Simulation summary

an interstitial O2 molecule in amorphous In-Ga oxide (In:Ga = 1:5), charge -1, as a superoxide ion, with O bonded to In at 2.30 Å, and O bonded to Ga at 2.14 Å by r2SCAN (remark: a learned potential made the glass) → distance between the two bonded oxygen atoms 1.318 Å, highest harmonic frequency from a partial Hessian of the defect atoms only 1199 1/cm, avg. Bader charge per atom of that O -0.38 e